Within r²SCAN, Mg4CaO5 [R-3m, #166] is found to have a bulk modulus of 152 GPa. Within HSE06, ordered K0.5Na0.5AlS2 [I-4, #82] is found to have a computed least direct gap of 4.57 eV.